Simulation summary

1. amorphous InGaZnO4 of low density (5.24 g/cm³), O atom (bonded to 1 In and 2 Ga; 3.18 Å from the defect) at an O vacancy (charge 0; the missing O was bonded to 2 Ga and 1 Zn; nearest metals Zn at 1.4 Å, Ga at 1.7 Å, Ga at 2.8 Å, Ga at 3.6 Å and In at 3.7 Å): LAK on r2SCAN geometries (remark: such values missed their lab check; a learned potential made the glass) quadrupole coupling C_Q of ¹⁷O 4.35 MHz